Simulation summary

DFT (PBEsol) predicts that BeZnSnGeP4 (I-4) has a bulk modulus of 81 GPa. MACE-MPA-0 (machine-learned potential) gives BaCaSb (P4/nmm) a bulk modulus of 25 GPa. DFT (PBEsol) gives NbPd3 (P63/mmc) a bulk modulus of 225 GPa. r2SCAN meta-GGA gives La3MnGaS7 (P63) (remark: not the ground state) a bulk modulus of 58 GPa. r2SCAN meta-GGA predicts that CaMgLa4Zn6 (I4/mmm) has a bulk modulus of 44 GPa. PET-OMat-S (machine-learned potential) predicts that Sr2FeRuO6 (Fm-3m) has a bulk modulus of 144 GPa. MACE-MPA-0 (machine-learned potential) predicts that SrMgZn2Si2 (P-3m1) has a bulk modulus of 54 GPa. r2SCAN meta-GGA gives Y2Se3S (P1) a bulk modulus of 66 GPa. PET-OMat-S (machine-learned potential) predicts that Ag2Cu3Al2 (P3m1) has a bulk modulus of 107 GPa. MACE-MPA-0 (machine-learned potential) gives Ba3Ta4O12 (Im-3m) a bulk modulus of 174 GPa. EAM (force field) gives Ti5CuAl4 (P4/mmm) a bulk modulus of 76 GPa. PET-MAD-S 1.6 (machine-learned potential) gives TiTa5Al2C4 (P-3m1) a bulk modulus of 150 GPa. DFT (PBEsol) gives ZrTa2Si2 (P4/mbm) a bulk modulus of 194 GPa. PET-OMat-S (machine-learned potential) gives SrCd6ZnAg3 (Amm2) a bulk modulus of 50 GPa. DFT (PBEsol) predicts that YTaN2O (Pmc21) has a bulk modulus of 180 GPa. DFT (PBEsol) predicts that ScIrBi (F-43m) has a bulk modulus of 120 GPa. DFT (PBEsol) gives TiSi (C2/c) a bulk modulus of 155 GPa. DFT (PBEsol) gives KSr2BiO5 (Immm) a bulk modulus of 85 GPa. DFT (PBEsol) predicts that CdHg2Te3 (Cmc21) has a bulk modulus of 41 GPa. MACE-MPA-0 (machine-learned potential) gives Sc6Ru5Co (Immm) a bulk modulus of 139 GPa. MACE-MPA-0 (machine-learned potential) predicts that ordered RbO2I0.75Cl0.25 (Imm2) has a bulk modulus of 19 GPa. MACE-MPA-0 (machine-learned potential) gives V2Co2Au (P4/mbm) a bulk modulus of 176 GPa. EAM (force field) gives Ag3Al7 (C2/m) a bulk modulus of 101 GPa. HSE06 hybrid DFT predicts that Pd3Cd (P63/mmc) has a bulk modulus of 139 GPa.